{"compound": "aluminium oxide", "space_group": "Cm", "method": "r2SCAN, of the electrons alone, at long wavelengths", "refractive index n": 1.684, "double refraction": 0.036, "expt.": "Al2O3 (sapphire, R-3c): refractive index 1.768 (single crystal, at 589.29 nm, 298 K), size of the birefringence 0.008 (single crystal, at 1053 nm)"}